First-principles data

Calculations on La5Ni2Au2 [Cmce] with r2SCAN yield an enthalpy of formation of -0.47 eV per atom.
Calculations on YCo3 [R-3m] with r2SCAN yield an enthalpy of formation of -0.09 eV per atom.
Calculations on LiTl2NpCl6 [P21/c] with r2SCAN+U yield an enthalpy of formation of -1.85 eV per atom.
With r2SCAN+rVV10, we obtain for Cs3LaDy2Se6 [C2/m] an enthalpy of formation of -2.06 eV per atom.
Calculations on BaSnS2 [Pmc21] with r2SCAN+rVV10 yield an enthalpy of formation of -1.52 eV per atom.
Calculations on C2H8Br3CuNO [P-1] with r2SCAN+rVV10 yield an enthalpy of formation of -0.46 eV per atom.
With r2SCAN, we obtain for AgMn4S8 [F-43m] an enthalpy of formation of -0.72 eV per atom.
Calculations on Rb3Ag2MnCl9 [P-3m1] with r2SCAN+U+rVV10 yield an enthalpy of formation of -1.50 eV per atom.
Calculations on K3ScSb2O6 [P-3m1] with r2SCAN yield an enthalpy of formation of -2.14 eV per atom.
With r2SCAN+rVV10, we obtain for K2Na3GaBr6 [C2/m] an enthalpy of formation of -1.62 eV per atom.
Calculations on NpRh3Zn2 [P-3m1] with r2SCAN yield an enthalpy of formation of -0.58 eV per atom.
Calculations on Zr3Ru2RhGa3 [P-62m] with r2SCAN yield an enthalpy of formation of -0.73 eV per atom.
With r2SCAN+U+rVV10, we obtain for CsAgMnBr4 [P21/m] an enthalpy of formation of -1.23 eV per atom.
With r2SCAN, we obtain for Sc2RhZn3 [R-3m] an enthalpy of formation of -0.56 eV per atom.
Calculations on YMg6Ag4 [P-6m2] with r2SCAN yield an enthalpy of formation of -0.15 eV per atom.
Calculations on Mg2TiZn6 [P6/mmm] with r2SCAN yield an enthalpy of formation of -0.15 eV per atom.
Calculations on Sc3CuAl3 [Imm2] with r2SCAN yield an enthalpy of formation of -0.42 eV per atom.
Calculations on K2ZrGeS5 [Cmc21] with r2SCAN+rVV10 yield an enthalpy of formation of -1.31 eV per atom.
Calculations on Y5ZrAs6 [C2/m] with r2SCAN yield an enthalpy of formation of -1.73 eV per atom.
Calculations on LaRh4Zn8 [I4/mmm] with r2SCAN yield an enthalpy of formation of -0.45 eV per atom.
Calculations on NiCu4Au2 [I4/mmm] with r2SCAN yield an enthalpy of formation of 0.06 eV per atom.
With r2SCAN, we obtain for ScZr2Ir4Zn [R-3m] an enthalpy of formation of -0.86 eV per atom.
Calculations on Tl2AgZnBr5 [Cmc21] with r2SCAN+rVV10 yield an enthalpy of formation of -0.86 eV per atom.
Calculations on Ta2CrRu [P4/mmm] with r2SCAN yield an enthalpy of formation of -0.26 eV per atom.